Simulation summary

At the r2SCAN with HSE06 band edges level, a chlorine-for-sulfur substitution in TbSF (space group #129) (in the growth that favours it most) (remark: Its formation energy is below zero at every Fermi level, so either the crystal takes up this defect in bulk, or a competing phase that would limit it isn't listed) shows a defect formation energy with E<sub>F</sub> halfway between the VBM and CBM of -1.21 eV. According to r²SCAN, the trigonal V<sub>6</sub>C<sub>5</sub>(0001) surface (outermost layer 3 V, subsurface 3 C) has an electron work function of 4.6 eV. At the r2SCAN with HSE06 band edges level, a niobium-for-tungsten substitution in strontium tungsten oxide (space group #125) shows a (+/-) CTL above the VBM of 1.64 eV and a (+/-) CTL below the CBM of 3.70 eV. According to r²SCAN, the Pt<sub>7</sub>Co(110) surface (space group #225) (outermost layer CoPt<sub>3</sub>, subsurface 4 Pt) has an electron work function of 5.0 eV. At the r²SCAN level, a neutral vacancy on the tin sublattice in ilmenite-type zinc tin trioxide (space group #148) (Sn-rich) shows a total magnetic moment change ΔM of 0.0 μB. At the HSE06 level, a random alloy of GaN0.979Sb0.021 (space group P63mc) shows a calculated E<sub>g</sub> (with SOC) of 2.14 eV. At the r²SCAN level, SrBi<sub>6</sub>O<sub>20</sub>P<sub>4</sub> (space group #2) shows a calculated minimum direct band gap of 4.21 eV and a calculated E<sub>g</sub> (with SOC) of 3.60 eV. According to r2SCAN+rVV10, a neutral Mg vacancy in MgCd3Te4 (space group P-43m) (Mg-rich) has a formation energy before relaxation of 4.28 eV.